DFT results

r2SCAN meta-GGA run on vanadium manganese silicide (V₄Mn₅Si) (space group P4/mmm, #123) finished: wavelength (dip in reflectance) = 480 nm, reflectance (dip in reflectance) = 47 %
r2SCAN meta-GGA run on barium palladium fluoride (BaPd₄F₁₂) (space group Im3̄m, #229) finished: wavelength (dip in reflectance) = 740 nm, reflectance (dip in reflectance) = 30 %
r2SCAN meta-GGA run on Ca-Au-In compound Ca₃Au₄In₄ (space group Immm, #71) finished: wavelength (dip in reflectance) = 490 nm, reflectance (dip in reflectance) = 52 %
r2SCAN meta-GGA run on Sc3GeC (space group Pm-3m) finished: wavelength (dip in reflectance) = 410 nm, reflectance (dip in reflectance) = 39 %